Simulation summary

With r²SCAN+rVV10, we obtain for Sn₄Ag₃Au₂Ni₃ in P2/m (remark: doubtful: it includes the strain energy of another functional's geometry) a formation energy of 0.00 eV/atom.